Calculated properties

With r2SCAN meta-GGA, we obtain for the (111) surface plane of perovskite-type TmRh3B a surface energy of 2.3 J/m².
Calculations on the (20-1) surface plane of Co2Ir (space group No. 8) with r²SCAN+rVV10 yield a surface energy of 2.6 J/m².
Calculations on the (100) surface plane of Zr2AlSi (space group No. 38) with r2SCAN meta-GGA yield a surface energy of 2.0 J/m².
Calculations on the (201) surface of HfGe2F8 (space group C2/m) with r²SCAN+rVV10 yield a surface energy of 0.2 J/m².
Calculations on the (116) surface plane of AuAsN2 (space group No. 122) with r2SCAN meta-GGA yield a surface energy of 0.3 J/m².
Calculations on the (011) surface plane of perovskite LaRhO3 with r2SCAN meta-GGA (remark: may be polar) yield a surface energy of 1.7 J/m².
Calculations on the (110) surface of Pd3Al (space group Pm-3m) with r2SCAN meta-GGA yield a surface energy of 1.7 J/m².
With r²SCAN+U, we obtain for the (010) surface plane of SrCuO2 (space group No. 63) a surface energy of 0.7 J/m².
Calculations on the (001) surface plane of Rb2ErCl5 (space group No. 62) with r²SCAN+rVV10 yield a surface energy of 0.2 J/m².
Calculations on the (012) surface of MnP-type PdSi (space group Pnma) with r2SCAN meta-GGA yield a surface energy of 1.2 J/m².
Calculations on the (100) surface plane of SiO2 (space group No. 122) with r2SCAN meta-GGA yield a surface energy of 1.3 J/m². Experiment gives SiO2 (amorphous) a mean surface energy of 0.26 J/m² (296 K, total surface energy (enthalpy), heat of solution).
Calculations on the (100) surface plane of V3CrC (space group No. 12) (no spin) with r2SCAN meta-GGA yield a surface energy of 2.7 J/m².